Computed values

| Formula | Symmetry | Case | Theory | Result |
|---|---|---|---|---|
| ordered Sb2Se2.625S0.375 | P-1, no. 2 | Ni_i center | r2SCAN+rVV10, against HSE06's band edges | defect's donor level, below the conduction-band bottom 0.75 eV; defect's deepest level, from the nearer band edge 0.73 eV |
| Ir3Si5 | P21/c | (10-1) surface | r²SCAN | work function 4.81 eV |
| Pb5Cu2(CO3)(SO4)3(OH)6 | Pmn21 | - | r²SCAN | shear modulus 19 GPa; Young's modulus 50 GPa |
| Rh2CuZn3 | Cmmm, no. 65 | - | r2SCAN+rVV10 | formation energy -0.40 eV per atom |
| Cu2BeGeS4 | I-42m, no. 121 | - | HSE | calculated least direct gap 1.60 eV; calculated band gap with spin-orbit coupling 1.51 eV |
| CuSbS | Pnma | - | HSE | formation energy -0.23 eV per atom |
| Fe4AlGe | P3m1 | - | r²SCAN | mean surface energy of the equilibrium shape 1.56 J/m²; share of the equilibrium shape on its main form of face 44 %; flatness of the equilibrium shape 1; elongation of the equilibrium shape 1.028; sphericity of the equilibrium shape 0.94; formation energy of a 5 nm particle 0.104 eV per atom |
| Ca2HfO4 | Pbam | - | r²SCAN | depth of the self-trapped electron's level 0.79 eV; electron self-trapping energy 0.07 eV; self-trapping energy of an electron on a metal or metalloid 0.07 eV |